Simulation summary

| crystal | theory | remark | segregation energy relative to the same defect in bulk CoSi$_{2}$ (negative = favourable) [eV] |
|---|---|---|---|
| diffusion of the pair of substitutional B and a vacancy on Si sites along the Σ5 (310)[001] symmetric tilt grain boundary in fluorite CoSi2 | RPBE | not checked against measurements | -2.09 |